Computed values

According to DFT-PBEsol, MgLaCuP2 [P3m1] (remark: without LO-TO splitting) has a top optical phonon of 377 cm⁻¹.